{"compound": "Mn₈Ca₃SrO₁₆", "space_group": "P1", "method": "r2SCAN+U", "modulus of elasticity in shear [GPa]": 79, "modulus of elasticity [GPa]": 200}
{"compound": "Li2SrBr4", "space_group": "Imma", "method": "r2SCAN+U, scaled to measurement", "Mn²⁺ emission energy (r2SCAN+U) [eV]": 2.06}
{"compound": "Os₂TaZr", "space_group": "Fm3̄m", "method": "r2SCAN+rVV10", "modulus of elasticity in shear [GPa]": 72, "modulus of elasticity [GPa]": 199}
{"compound": "Mo₂V₂O₁₁", "space_group": "Pmmn", "method": "r2SCAN+rVV10", "V/N [Å³/atom]": 12.2}
{"compound": "DyBO₃", "space_group": "R3̄c", "system": "(101̄4) facet", "method": "r2SCAN meta-GGA", "remark": "4f levels left out", "ionization energy [eV]": 6.04}
{"compound": "Pd3SiTe5", "space_group": "P31m", "method": "r2SCAN meta-GGA", "ΔEf [eV atom⁻¹]": -0.23}
{"compound": "Mn₃La₄O₁₂", "space_group": "C2/m", "method": "r2SCAN meta-GGA", "V/N [Å³/atom]": 11.9}
{"compound": "ReCuO₄", "space_group": "Cmcm", "method": "r2SCAN+U+rVV10", "ρ [g/cm3]": 6.50, "expt.": "ReCuO4 (phase not stated): density 5.7 g/cm³"}